compound  system  theory  remark  result
the reaction Ru(CH3C(CH)C(CH2)CH3)(CO)3* → Ru(CO)3* + CH3C(CH)C(CH2)CH3* on Ru/Si-terminated CsCl-type RuSi(110)  -  rev-vdW-DF2  this method missed its lab check; the barrier may be too low, as DFT didn't follow the whole path  barrier height from the adsorbed reactant to the transition state 0.42 eV
aqueous cleavage of the B-O bond of [B(OH)F2-OSiH3]⁻ (a cluster model of borosilicate glass) by H3PO4  3 further explicit waters, etchant at 1 mol/L, dissociative path  B3LYP-D4/C-PCM  this method missed its lab check; rough, as its top isn't a saddle  Gibbs free energy at 25 °C of the upper point relative to the lower point (points taken from the ωB97M-V barrier) 50.5 kJ mol⁻¹
gas-phase reaction SiH3OCH(CH3)2 → CH3C(CH3)O + SiH4  -  CCSD(T)//PBE0-D3(BJ)  the same calculation in ωB97M-V missed its lab check on main-group barriers  ΔH‡ at 298 K for one step 287.0 kJ mol⁻¹
tetragonal (P42/nmc) Hf0.5Zr0.5O2 with Sr on 3.12% of the cation sites and compensating vacancies on 1.56% of the O sites  clamped to the polar phase's (001) plane at -2% biaxial strain, in its own lowest orientation, one quasi-random Zr16Hf15SrO63 cell  DFT (r2SCAN)  not checked against measurements; the tetragonal cell is distorted, and is tetragonal only on average  calculated bandgap energy (counting any defect levels) 4.46 eV
a 4-layer stack of MoSe2 in AbA BaB AbA BaB stacking  sites lettered from the bottom, anions in capitals  rev-vdW-DF2  not checked against measurements  interlayer distance between the facing atomic planes of layers 1 and 2 from the bottom 3.163 angstrom; interlayer distance between the facing atomic planes of layers 2 and 3 from the bottom 3.165 angstrom; interlayer distance between the facing atomic planes of layers 3 and 4 from the bottom 3.163 angstrom
yttrium replacing hafnium paired with a vacancy of oxygen at the 180-degree domain wall on (100) in polar orthorhombic (Pca21) HfO2  with the tetragonal pattern reversed and the polar layers in register, charge +1, defect at (0, 0, 0) and (0.25, -0.25, 0.25) of the non-polar parent's cell, 3-fold O site, one defect per 51 Å² of wall  PBEsol on r2SCAN+rVV10 geometries  not checked against measurements; the defect changes its form as the wall passes; uncorrected for its images' field, which can attract the wall  absolute value of the defect energy difference between the two domains 0.015 eV
gas-phase reaction Rh(acac)(COD) + SiH4 → RhH(SiH3)(acac)(COD)  acac: acetylacetonate, cod: 1,5-cyclooctadiene  ωB97X-D3(BJ)  a species has a lower, rearranged form  entropy of reaction at 298 K and 1 bar -135.1 J/(mol K); zero-point vibrational energy contribution to the heat of reaction 8.4 kJ mol⁻¹
clean InP (110)  reaction Zn(CH3)2(g) → ZnCH3* + CH3* (dissociative adsorption; ZnCH3 goes to the P atom and CH3 to the In atom) at two top atoms that surface each other across a trough (bare In and bare P), 1.47 nm² cell  r2SCAN+rVV10  -  interatomic distance of the newly created Zn-P bond in the reaction product 2.28 angstrom; interatomic distance of the newly created C-In bond in the reaction product 2.22 angstrom
an O vacancy with added H near the interface of orthorhombic Hf0.5Zr0.5O2(100) on amorphous SiO2  0.3 Å into the orthorhombic Hf0.5Zr0.5O2 from interface 1  hybrid DFT (HSE06)  one site in one model  total spin moment in charge state -1 0.00 μ_B; d_min of the H atom (bond to Si, q = -1) 1.572 angstrom; IAO charge of the H atom, charge state -1 -0.16 e
self-adatom on the (0001) surface of hexagonal close-packed ruthenium  in a larger cell of 150 sites, ideal cut  DFT-PBEsol  the same calculation in r2SCAN missed its lab check  migration barrier 0.70 eV
one Mo atom on free-standing pristine monolayer 1H-WSe2, at 6% biaxial tension  -  rev-vdW-DF2 on r2SCAN+rVV10 geometries  not checked against measurements; may not be converged  energy barrier for passing through the monolayer from its lowest-energy site 3.38 eV
gas-phase transition state leading from MoOF4 + Si(OH)(OSiH3)3 to MoO(OH)F3 + SiF(OSiH3)3  singlet path; second reactant: a molecular model of a lone silanol; surface modeled: silica  ωB97X-D3(BJ)  -  bond-breaking Mo···F distance 2.21 angstrom; Mayer bond order for the Mo-F bond being cleaved 0.27; bond-breaking Si···O distance 1.89 angstrom; Mayer bond order for the Si-O bond being cleaved 0.62; forming Mo–O bond length 1.99 angstrom; Mayer's bond order for the nascent molybdenum-oxygen bond 0.60
aqueous [Ni(C2F3O2)(H2O)5]⁺  octahedral, triplet, ligand bound by 1 carboxyl O; ligand, in any protonation state: trifluoroacetate  B3LYP-D4/C-PCM with 12 explicit outer waters  -  average bond distance between Ni and the carboxyl O of the ligand 2.067 angstrom; Ni–water bond distance (avg.) 2.106 angstrom; number of solute–H···OH₂ hydrogen bonds to the outer waters 9; hydrogen-bond number NHB (donor: outer waters, acceptor: solute) 5
gaseous MoOCl2⁺  doublet, cation of: dichlorooxomolybdenum  ωB97X-D3(BJ)  -  d(Mo–O) 1.617 angstrom; Mo–Cl distance (center to ligand) 2.166 angstrom; ∠Cl–Mo–Cl 114 degrees; angle Cl-Mo-O 111 degrees
amorphous In-Ga-Zn oxide (In:Ga:Zn = 4:1:1)  H atom (neighbours In at 1.80 Å (which has 4 O), In at 2.35 Å (4 O); nearest O at 2.66 and 2.70 Å) at an O vacancy holding one H (charge 0; as H on metal; the missing O was bonded to 3 In and 1 Ga; nearest metals In at 2.1 Å, In at 2.4 Å, Ga at 2.6 Å, In at 3.0 Å and In at 3.0 Å)  DFT (r2SCAN)  not checked against measurements; a learned potential made the glass; this form is never the stable one in HSE06  ¹H a_iso 52.3 MHz; weakest principal hyperfine coupling to the hydrogen-1 nucleus 49.5 MHz; principal ¹H hyperfine coupling constant of intermediate magnitude 50.4 MHz; A_max(¹H) (hyperfine principal value of largest magnitude) 57.0 MHz
wurtzite AlN:C,O (2.08% C and 2.08% O on an anion-site basis)  stress-free, Al48CN46O cell  r2SCAN+rVV10  -  mean BEC of O perpendicular to c -2.38 e; mean c-axis Born effective charge of O -2.10 e